Crystal & Space group & Case & Functional & Remark & Result \\
\hline
(11-20) rhombohedral Li₂IrReO₆ surface & No. 148 & 5.1 Å slab & LDA & - & calculated bandgap energy 0.33 eV \\
Cr$_{2}$Br$_{3}$Cl$_{3}$ & - & isolated sheet & GGA-PBE & - & max. atomic spin moment m$_{s}$ 3.138 μB \\
Mg$_{5}$PbTe$_{2}$Se$_{4}$ & #8 & - & GGA-PBEsol & - & calculated bandgap energy 1.78 eV \\
MoSnS$_{4}$ & #8 & isolated sheet, layer count 1 & PBE+D3(BJ) & - & cleavage energy 0.47 J/m^2 \\
B11 CuTi & - & (001) surface plane, 5.9 Å thick film & GGA-PBE & - & average nearest-neighbor distance 2.594 Å; slab thickness d between the centres of the outermost atoms 4.130 Å; minimum interatomic distance 2.562 Å \\
GeBi$_{3}$SbSe$_{7}$ & #156 & neutral Sb self-interstitial, 36-atom supercell, referenced to the pure elements & GGA-PBE & doubtful: it includes the strain energy of another functional's geometry & ΔE$_{f}$ 2.75 eV \\
CuAu-type GaInP$_{2}$ & - & - & GGA-PBE & doubtful: it includes the strain energy of another functional's geometry & InP–GaP mixing energy (F-43m endmembers as reference) 25.24 meV per atom \\
GeSiC & #156 & (11-20) surface plane, 9.9 Å thick film & GGA-PBEsol & - & N(E) within ~0.2 eV of E$_{F}$ 0.256 states/eV per atom \\